Simulation summary

gaseous isoprene (name: 2-methyl-1,3-butadiene) was studied in binary-encounter-Bethe (BEB) theory on G0W0 levels//ωB97X-D3(BJ) (remark: this method missed its lab check), where its peak electron-impact total ionization cross section (TICS) equals 13.3 Å².
Within binary-encounter-Bethe (BEB) theory on Hartree-Fock orbitals with an ωB97M-V threshold, gaseous InCl(OH2) (name: aquachloroindium) (remark: this method missed its lab check) is found to have a peak electron-impact total ionization cross section (TICS) of 9.74 Å².
gaseous InHF2 (name: difluorohydridoindium) was studied in binary-encounter-Bethe (BEB) theory on G0W0 levels//ωB97X-D3(BJ) (remark: this method missed its lab check), where its peak electron-impact total ionization cross section (TICS) equals 6.85 Å².
gaseous BaH2 (name: barium dihydride) was studied in binary-encounter-Bethe (BEB) theory on G0W0 levels//ωB97X-D3(BJ) (remark: this method missed its lab check; too low, as an outer core shell is left out), where its peak electron-impact total ionization cross section (TICS) equals 8.55 Å².
gaseous Ga(CF3)2 (name: bis(trifluoromethyl)gallium) was studied in binary-encounter-Bethe (BEB) theory on G0W0 levels//ωB97X-D3(BJ) (remark: this method missed its lab check), where its peak electron-impact total ionization cross section (TICS) equals 13.1 Å².
Within binary-encounter-Bethe (BEB) theory on Hartree-Fock orbitals with an ωB97M-V threshold, gaseous NiS (name: nickel monosulfide) (remark: not checked against measurements) is found to have a peak electron-impact total ionization cross section (TICS) of 7.26 Å² and an energy of the electron-impact ionisation cross-section maximum of 72 eV.
gaseous Ru(OH)3 (name: trihydroxoruthenium) was studied in binary-encounter-Bethe (BEB) theory on G0W0 levels//ωB97X-D3(BJ) (remark: not checked against measurements), where its peak electron-impact total ionization cross section (TICS) equals 12.5 Å² and its energy of the electron-impact ionisation cross-section maximum equals 86 eV.
gaseous GaMe2(OEt) (name: ethoxodimethylgallium) was studied in binary-encounter-Bethe (BEB) theory on G0W0 levels//ωB97X-D3(BJ) (remark: this method missed its lab check), where its peak electron-impact total ionization cross section (TICS) equals 17.3 Å².
Within binary-encounter-Bethe (BEB) theory on G0W0 levels//ωB97X-D3(BJ), gaseous SbMe2(NHMe) (name: dimethyl(methylamido)antimony) (remark: this method missed its lab check) is found to have a peak electron-impact total ionization cross section (TICS) of 17.4 Å².
Within binary-encounter-Bethe (BEB) theory on G0W0 levels//ωB97X-D3(BJ), gaseous InClBr (name: bromochloroindium) (remark: this method missed its lab check) is found to have a peak electron-impact total ionization cross section (TICS) of 12.1 Å².
gaseous GaMe2(CH2Ph) (name: (benzyl)dimethylgallium) was studied in binary-encounter-Bethe (BEB) theory on G0W0 levels//ωB97X-D3(BJ) (remark: this method missed its lab check), where its peak electron-impact total ionization cross section (TICS) equals 27.0 Å².
Within binary-encounter-Bethe (BEB) theory on G0W0 levels//ωB97X-D3(BJ), gaseous SnMe2Br2 (name: dibromodimethyltin) (remark: this method missed its lab check) is found to have a peak electron-impact total ionization cross section (TICS) of 19.0 Å².
gaseous Nb(NtBu)H3 (name: (tert-butylimido)trihydridoniobium) was studied in binary-encounter-Bethe (BEB) theory on G0W0 levels//ωB97X-D3(BJ) (remark: not checked against measurements), where its peak electron-impact total ionization cross section (TICS) equals 20.4 Å² and its energy of the electron-impact ionisation cross-section maximum equals 70 eV.
gaseous SbCl3(py) (name: trichloro(pyridine)antimony) was studied in binary-encounter-Bethe (BEB) theory on G0W0 levels//ωB97X-D3(BJ) (remark: this method missed its lab check), where its peak electron-impact total ionization cross section (TICS) equals 28.4 Å².
Within binary-encounter-Bethe (BEB) theory on Hartree-Fock orbitals with an ωB97M-V threshold, gaseous InMe2(OMe) (name: methoxodimethylindium) (remark: this method missed its lab check) is found to have a peak electron-impact total ionization cross section (TICS) of 14.9 Å².
gaseous RuH4 (name: ruthenium tetrahydride) was studied in binary-encounter-Bethe (BEB) theory on G0W0 levels//ωB97X-D3(BJ) (remark: not checked against measurements), where its peak electron-impact total ionization cross section (TICS) equals 9.02 Å² and its energy of the electron-impact ionisation cross-section maximum equals 68 eV.